[harmonic transition-state theory on r2SCAN+rVV10//rev-vdW-DF2] the reaction HCOOH* → HCO* + OH* on Ir(211) precovered with 1.6 (MeCp) per nm², 1.82 nm² cell (remark: the same calculation in rev-vdW-DF2 missed its lab check on clean surfaces' barriers; any barrier to entering the layer is left out): log10 of the reaction probability per collision from the gas (300 °C, if the layer doesn't block it) = 0.0
[harmonic transition-state theory on optB88-vdW//rev-vdW-DF2] HCOOH(ads) → COOH(ads) + H(ads) on MeCp-covered Rh(111) (1.9 MeCp/nm²), 1.57 nm² surface supercell (remark: the same calculation in rev-vdW-DF2 missed its lab check on clean surfaces' barriers; any barrier to entering the layer is left out): log10 of the reaction probability per collision from the gas (300 °C, if the layer doesn't block it) = -1.2
[harmonic transition-state theory on r2SCAN+rVV10//rev-vdW-DF2] dissociation of adsorbed RuF5 into adsorbed RuF4 and F on Al-precovered Ru(0001) (13.8 Al atoms per nm²), 1.02 nm² surface supercell (remark: the same calculation in rev-vdW-DF2 missed its lab check on clean surfaces' barriers; may be too fast, as any rise to the separated fragments isn't counted; further bonds break past the saddle): log10 of the reaction probability per collision from the gas (300 °C) = 0.0
[harmonic transition-state theory on rev-vdW-DF2] elementary step SiH2Cl2* → SiHCl2* + H* on NbSi2(10-12) (Si termination) with CH3 pre-adsorbed at 7.8 per nm², 1.53 nm² surface supercell (remark: this method missed its lab check on clean surfaces' barriers; the surface itself rearranges; the layer rearranges into a higher form than its reference, and a lower one may exist; may include a further rebuilding of the surface; the barrier may be far too high, as the top wasn't joined to the reactant; any barrier to entering the layer is left out; no saddle, as the path falls straight to the products): log10 of the reaction probability per collision from the gas (300 °C, if the layer doesn't block it) = -8.5